r2SCANh run on Sc₁₇GaIr₆O₃₆ (scandium gallium iridium oxide) in P1, No. 1 finished: net moment = 0.0 μB/atom
DFT (r2SCAN) run on Ti₂NbGa intermetallic in Cmcm, No. 63 finished: net moment = 0.0 μB/atom
r2SCAN+rVV10 run on Ca₃RhSb₂ (calcium rhodium antimonide) in Pnma, No. 62 finished: net moment = 0.0 μB/atom
DFT (r2SCAN) run on In2Ti2O7 in C2/m finished: net moment = 0.0 μB/atom
DFT (r2SCAN) run on KGeON in Pca2₁, No. 29 finished: net moment = 0.0 μB/atom
DFT (r2SCAN) run on scheelite-type bismuth arsenate finished: net moment = 0.0 μB/atom
DFT (r2SCAN) run on Cd15CrSi16N32 in P1 (remark: the magnetic order is undecided) finished: net moment = 0.1 μB/atom
DFT (r2SCAN) run on Ga₇MoSi₈O₂₈ in P1, No. 1 (remark: the magnetic order is undecided) finished: net moment = 0.1 μB/atom
DFT (r2SCAN) run on BaAs2P in C2/m finished: net moment = 0.0 μB/atom
r2SCAN+rVV10 run on NaTbZnSe₃ (sodium terbium zinc selenide) in Cmcm, No. 63 (remark: 4f moments left out) finished: net moment = 0.0 μB/atom
DFT (r2SCAN) run on LaGd₁₅Bi₁₆O₄₈ (lanthanum gadolinium bismuth oxide) in R3, No. 146 (remark: the magnetic order is undecided) finished: net moment = 0.1 μB/atom
r2SCAN+rVV10 run on KLiSe in P4/nmm finished: net moment = 0.0 μB/atom
r2SCAN+rVV10 run on ZnAlAsSe in Pmn2₁, No. 31 finished: net moment = 0.0 μB/atom
r2SCAN+rVV10 run on AlTi₇N₈ (aluminum titanium nitride) in Fm-3m, No. 225 finished: net moment = 0.0 μB/atom
DFT (PBEsol) run on HoRuGa₃ intermetallic in Pm-3m, No. 221 (remark: 4f moments left out) finished: net moment = 0.0 μB/atom
r2SCAN+rVV10 run on Mg2HfN2 in P-3m1 finished: net moment = 0.0 μB/atom
DFT (r2SCAN) run on Fe₆Ga₂B (iron gallium boride) in Fm-3m, No. 225 finished: net moment = 1.6 μB/atom
HSE06+D3 run on Pt₄Te₃Br₄ in P-1, No. 2 finished: net moment = 0.0 μB/atom
r2SCANh run on BiSc16In15O48 in R3 finished: net moment = 0.0 μB/atom
DFT (r2SCAN) run on AgAsTeO₆ in P-31c, No. 163 finished: net moment = 0.0 μB/atom
DFT (r2SCAN) run on Ti₄NbIn₃ intermetallic in P4/mmm, No. 123 finished: net moment = 0.0 μB/atom
DFT (r2SCAN) run on CaBi intermetallic in P6₃/mmc, No. 194 finished: net moment = 0.0 μB/atom
DFT (r2SCAN) run on Gd₃SbO₃ in C2/m, No. 12 finished: net moment = 0.0 μB/atom
r2SCANh run on Cu₁₆Hg₇CdGe₈S₃₂ in Cm, No. 8 finished: net moment = 0.0 μB/atom
HSE06+D3 run on CuAl₅Te₈ (copper aluminum telluride) in P-42m, No. 111 finished: net moment = 0.0 μB/atom
r2SCAN+rVV10 run on WIn16Ga15Sb32 in I-4m2 (remark: the magnetic order is undecided) finished: net moment = 0.0 μB/atom
revTPSS run on La₂NiGa intermetallic in P2₁/m, No. 11 finished: net moment = 0.0 μB/atom
r2SCAN+rVV10 run on AgTe₅ (silver telluride) in Cmcm, No. 63 finished: net moment = 0.0 μB/atom
DFT (r2SCAN) run on ScAsO₃ in R3c, No. 161 finished: net moment = 0.0 μB/atom
r2SCAN+rVV10 run on chalcopyrite TlCuTe₂ finished: net moment = 0.0 μB/atom
hybrid DFT (HSE06) run on wurtzite-kesterite copper zinc silicon sulfide finished: net moment = 0.0 μB/atom
DFT (r2SCAN) run on MgNi₆Si₄ (magnesium nickel silicide) in P-6m2, No. 187 finished: net moment = 0.0 μB/atom